SrAl2TiO6 (R32), at 3 GPa; DFT-r2SCAN; volume: 9.9 Å³/atom